Calculated properties

| Crystal | Space group | Case | Method | Remark | Result |
|---|---|---|---|---|---|
| the reaction Ni(cyclo[CCHCHCHCH])(Cp)* → Ni(Cp)* + cyclo[CCHCHCHCH]* on Si-terminated NiSi2(111) | - | - | optB88-vdW//rev-vdW-DF2 | this method puts whole depositions too far uphill | reaction energy at infinite separation of the adsorbed species -0.65 eV |
| a-SiO2 with a surface OH coverage of 4.1 per nm² | - | reaction O-H* + BCl3 → O-BCl2* + HCl, 1.45 nm² cell, gas at 10 Pa | transition-state theory on ωB97M-V//r²SCAN+rVV10 | r2SCAN+rVV10 missed its lab check on sticking probabilities; one patch of a glass that a learned potential made; the slab has a lower form | k_B T² d ln k/dT for the reaction from the adsorbed state at 250 °C 0.33 eV; log10(k/s⁻¹) from the adsorbed state at 250 °C 9.8; lg(k_rev/s⁻¹), T = 250 °C 7.6; log10 of the reaction probability at 250 °C -0.5 |
| gaseous CClI⁻ | - | doublet, anion of: chloroiodomethylene | ωB97X-D3(BJ) | - | vibrational zero-point energy 0.072 eV |
| the gas-phase dissociation Ca(O2CH)2⁺ (rearranged) → Ca(O2CH)⁺ + O2CH | - | - | ωB97M-V//ωB97X-D3(BJ) | not checked against measurements | dissociation energy at 0 K 1.37 eV |
| NiSi | Pnma | random distribution of silicon vacancies, 12.0 per 100 lattice sites, or 24% of the Si sites | GGA-PBEsol | the lattice partly rebuilt itself on relaxing; a cell changed shape, which a film might not allow | ρ_calc 6.57 g/cm^3; relative volume difference from the pristine crystal with the same number of sites (uncertain by 0.5 percentage points or more) -14.6 % |
| uncovered (111) face of copper | - | I atom (bonded to C, and to 2 Cu of the surface) of intact adsorbed EtI, coverage 1.14 per nm² | r²SCAN ΔSCF on r²SCAN+rVV10 geometries | its lab check passed, but had no case like this | I 3d5/2 BE (vs. E_F, one-point calibration to experiment) 620.47 eV |
| dissociation of adsorbed HCOOH into adsorbed HCOO and H on F-precovered Ir(111) (11.6 F atoms per nm²) | - | 1.03 nm² cell | r²SCAN+rVV10//rev-vdW-DF2 | not checked against measurements | reaction energy at infinite separation of the adsorbed species -0.21 eV |
| clean (0001) face of Al2O3 in the alpha phase | - | surface Al atom (bonded to 3 O, and to F of the adsorbate; 0.5 Å above the adsorbate-free surface's top heavy atom) beside reacted MoF6 (split into F4Mo (on Al and O) and 2 × F (on Al)), coverage 0.73 per nm² | PBEsol ΔSCF on r²SCAN+rVV10 geometries | its lab check passed, but had no case like this; its calibration, in a metal, may not carry over; other products may be lower | Al 2p3/2 binding energy (referenced to the vacuum level of the adsorbate-free surface, calibrated to one measured line) 78.31 eV |
| amorphous HfO2 with 6.7 F/nm² | - | etch step HF(g) → F (on 1 Hf) + H (on 1 O) (HF splitting its H-F bond, starting over Hf and O), 1.19 nm² cell | r²SCAN+rVV10 | one patch of a glass that a learned potential made; the surface is metastable, as it has a lower form | ZPE correction to E_ads before reaction 0.06 eV; zero-point energy correction to the reaction energy, from separated reactants to product 0.10 eV |
| Mg4Rh7As6 | Im-3m | r2SCAN structure | HSE06 + Boltzmann transport with a constant relaxation time | the same calculation in r2SCAN missed its lab check on Hall coefficients for a constant mean free path | ordinary Hall coefficient R_0 in the weak-field limit at 295 K (negative for electron-like carriers) 11.8 ×10⁻¹⁰ m³/C |
| Ti(C6H6)2 adsorbed on N/Ti-terminated TiN(100) | - | - | rev-vdW-DF2 | this method missed its lab check on binding energies | harmonic Gibbs free energy of adsorption at 10 Pa and 200 °C 0.35 eV; harmonic Gibbs free energy of adsorption at 10 Pa and 300 °C 0.61 eV; harmonic Gibbs free energy of adsorption at 10 Pa and 400 °C 0.87 eV |
| an isolated pair of neutral Sc and Pt atoms | - | lowest electronic state found, head-on collision, by centre-of-mass energy | scalar-relativistic MP2 | not checked against measurements; lacks spin-orbit coupling, which matters here | closest-approach distance at 30 eV 1.297 Å; closest-approach distance at 100 eV 1.070 Å |
| (2×2)-O/Ru(0001) (0.25 ML, hcp hollow) | - | C atom (in C8H13Pt; bonded to 3 C and Pt) of the adsorbed product of the step Pt(MeCp)Me3 → Pt(MeCp)Me2* + Me*, coverage 0.99 per nm² | RPBE ΔSCF on r²SCAN+rVV10 geometries | its lab check passed, but had no case like this; the product may have lower forms | C 1s BE (vs. E_F, one-point calibration to experiment) 284.80 eV |
| amorphous InGaZnO4 generated with a cooling rate of 3 K/ps | - | Ga atom (bonded to 4 O; to 5 O without the defect; 2.44 Å from the defect) at interstitial H (charge -1; as a hydroxyl; nearest metals Ga at 2.4 Å, Ga at 2.4 Å, Zn at 2.5 Å, In at 3.1 Å and In at 3.2 Å) | r2SCAN meta-GGA | such values missed their lab check; a learned potential made the glass; metals trap two of the electrons, and in HSE06 such forms are almost never as stable as charge +1; includes a lasting rearrangement of the glass | nuclear quadrupole coupling constant C_Q of ⁷¹Ga 25.7 MHz; EFG asymmetry parameter η 0.20 |
| Si | Fd-3m | lattice Si atom given an initial recoil energy, bonded to 4 Si, 144-atom cell at 0 K, kicked about 3° off [-2-1-1], 59° from pointing at a bonded neighbour, on a line that passes 0.8 Å from the Si atom 4.4 Å ahead, one trajectory after a recoil of 11.9 eV | r²SCAN molecular dynamics | - | kinetic energy of the primary knock-on atom at 3.75 fs 11.28 eV; kinetic energy of the primary knock-on atom at 5.03 fs 10.88 eV; kinetic energy of the primary knock-on atom at 7.66 fs 9.95 eV; kinetic energy of the primary knock-on atom at 11.84 fs 8.63 eV; kinetic energy of the primary knock-on atom at 16.32 fs 7.66 eV; kinetic energy of the primary knock-on atom at 24.39 fs 6.11 eV |
| gas-phase reaction ZrI4 + NH3 → ZrI3(NH2) + HI | - | - | CCSD(T)//PBE0-D3(BJ) | not checked against measurements | ΔH(298 K) of reaction 70.7 kJ mol⁻¹ |
| monoclinic ZrO2 | - | fluorine–aluminum complex (F_{i}–Al_{Zr}), charge -2, on the O site with 3 Zr at 2.05 to 2.16 Å, atom: O with 1 Al at 1.83 Å, 2 Zr at 2.07 to 2.09 Å and 1 F at 2.39 Å, 1.8 Å from the defect | r2SCAN meta-GGA | - | ground-state q_Bader(O) -1.39 e; shift in the QTAIM atomic charge of O from its value in the defect-free crystal -0.09 e |
| dissociative electron ionisation of an isolated GeHF molecule into GeF⁺, atomic hydrogen and 2 outgoing electrons | - | - | PBE0-D3(BJ)//ωB97X-D3(BJ) | not checked against measurements | thermochemical onset at 0 K 10.28 eV |
| P21/c monoclinic phase of Hf0.5Zr0.5O2 with Cd dopants at 3.12% of cation sites and charge-neutralizing O vacancies at 1.56% of sites | - | stress-free, one quasi-random Zr16Hf15CdO63 cell | r²SCAN+rVV10 | not checked against measurements | polycrystalline bulk modulus in the Hill approximation 184 GPa; Hill-averaged shear modulus 93 GPa |
| fluorine-passivated wurtzite ZnO(10-10) with 11.9 fluorine atoms per nm² | - | ligand transfer F* + Sn(acac)2 → acac* + SnF(acac), which hands acac to a top Zn atom (originally bonded to 4 F and 1 O), 1.34 nm² cell | r²SCAN+rVV10 | the product has a lower form; the surface is metastable, as it has a lower form | d(O–Zn) of the new bond in the product 2.00 Å |
| reaction BC* → B* + C* on Ru/Si-terminated CsCl-type RuSi(110) | - | - | optB88-vdW//rev-vdW-DF2 | the same calculation in rev-vdW-DF2 missed its lab check; the surface itself rearranges | intrinsic activation energy of the surface step, from the adsorbed reactant 1.36 eV |
| W(110) with adsorbed CH4 and no other surface species or termination layer | - | coverage 0.88 per nm², intact | vdW-DF2 | the same calculation in r2SCAN+rVV10 missed its lab check | adsorption energy, negative when adsorption is favourable -0.12 eV |
| gas-phase oxygen transfer Ir(acac)(CO) + N2O → IrO(acac)(CO) + N2 | - | acac: acetylacetonate | r²SCAN-D4//ωB97X-D3(BJ) | the same calculation in ωB97M-V missed its lab check on transition metals' reaction enthalpies; strong spin-orbit coupling is left out | molar reaction enthalpy Δ_rH at T = 298 K -218.0 kJ mol⁻¹ |
| the gas-phase dissociative electron attachment e⁻ + InF3(NHMe2) → InF2(NHMe2) + F⁻ | - | - | ωB97M-V//ωB97X-D3(BJ) | not checked against measurements | thermochemical onset at 0 K 1.50 eV |
| OSiO/Mo(110) | - | - | rev-vdW-DF2 | this method missed its lab check | formation energy referenced to gas-phase H2O, SiH4 and H2 -3.30 eV |
| amorphous Ga2O3 | - | Ga atom (bonded to 4 O at 1.81 to 1.94 Å), defect-free, quenched sample 3 | HSE06 on r²SCAN geometries | such values missed their lab check; a learned potential made the glass | nuclear quadrupole coupling constant C_Q of ⁷¹Ga 23.2 MHz |
| amorphous Al2O3 on amorphous SiO2 | - | O atom (bonded to 2 Al at 1.71 to 1.76 Å with an angle of 128°; 3.6 Å from the defect's centre; 3.6 Å into the amorphous Al2O3 from the interface) at an O vacancy (charge -2; 4.4 Å into the amorphous Al2O3 from the interface) in a stack | HSE06 hybrid DFT | one small model of the interface; includes a wider rearrangement of the stack | O IAO charge (ground state) -0.95 e |
| NiAl | Pm-3m | under a constant hydrostatic pressure of 8 GPa, in tension along [111], other stresses relaxed, stress and strain counted from the hydrostatic state | GGA-PBEsol | not checked against measurements; in r2SCAN an instability sets in before the peak | ideal tensile strength (first maximum of the true stress) 28.5 GPa; nominal tensile strain at the stress maximum 25 % |
| bare anatase TiO2(101) | - | ordered monolayer of the sulfonic acid C4H10O3S (R-SO3H → RSO3* + H*, R = butyl, H* on a surface anion), 2.58 molecules per nm², 1 per cell | BEEF-vdW on rev-vdW-DF2 geometries | this kind of calculation missed its lab check; such changes were mostly too negative | coating-induced work function change Δφ from the vacuum level shift under flat-band conditions -0.12 eV |
| gas-phase dissociation AlH2(NMe3)⁻ → AlH(NMe3)⁻ (as loosely held pieces) + H | - | - | ωB97M-V//ωB97X-D3(BJ) | not checked against measurements | dissociation energy at 0 K 3.23 eV |
| an isolated pair of neutral Pd and Ta atoms | - | lowest electronic state found, head-on collision, by centre-of-mass energy | scalar-relativistic CCSD(T) | not checked against measurements | closest-approach distance at 300 eV 0.947 Å; closest-approach distance at 1000 eV 0.721 Å; closest-approach distance at 3000 eV 0.531 Å |
| O vacancy near the interface of Hf0.5Zr0.5O2 on SiO2 on Si(001) | - | 0.8 Å into the amorphous SiO2 from interface 3, the second interface of SiO2 with Hf0.5Zr0.5O2, at a site bonded to 1 Hf + 1 Si + 1 Zr | HSE06 hybrid DFT | one site in one model; a metastable level; not converged with the cell's size; this method missed its lab check | thermodynamic transition level ε(+2/+1) relative to the Si valence band maximum 0.46 eV; trap depth below the Si conduction band, +2/+1 transition 0.66 eV; defect level (+2/+1) above E_V of a-Hf0.5Zr0.5O2 3.75 eV; trap depth below the conduction band of amorphous Hf0.5Zr0.5O2, +2/+1 transition 1.56 eV; defect level (+2/+1) above E_V of a-SiO2 4.31 eV; trap depth below the conduction band of amorphous SiO2, +2/+1 transition 3.16 eV |